Computed values

| compound | symmetry | case | functional | result |
|---|---|---|---|---|
| Mg2ScBiO6 | R3, No. 146 | Sn atom occupying a Sc lattice site (Sn_Sc), 1/7 substitution | r2SCAN+D3(BJ)-ATM | substitution energy E_sub 5.20 eV |
| RhPt9Ni2 | P4/mmm, No. 123 | Mn atom occupying a Ni lattice site (Mn_Ni), 1/8 substitution | PBEsol | substitution energy E_sub -0.97 eV |
| Cd5HgSSe5 | R3, No. 146 | neutral Se vacancy (V_Se) (site 3 of 3), periodic cell with 24 atoms | r2SCANh | calculated widest gap in the density of states around EF 1.389 eV; calculated HOMO-LUMO gap 1.389 eV |
| Pb3SnS4 | C2/m | - | PBEsol | formation enthalpy -0.54 eV atom⁻¹ |